- antipolar orthorhombic (Pbca) Hf0.5Zr0.5O2 with Al on 6.25% of the cation sites and Ta on 6.25% of the cation sites, clamped to the polar phase's (001) plane at 0% biaxial strain, in its own lowest orientation, one quasi-random Hf14Zr14Al2Ta2O64 cell: HSE06 on r2SCAN+rVV10 geometries (remark: not checked against measurements) calculated band gap E$_g$ (counting any defect levels) 5.3 eV